Simulation summary

Tb4Ni13C4 (Cmmm) by DFT-r2SCAN → nearest-neighbour C–C distance 1.36 Å, Ni–C nearest-neighbor distance 1.86 Å, nearest-neighbour Ni–Ni distance 2.39 Å, Tb–Ni nearest-neighbor distance 2.62 Å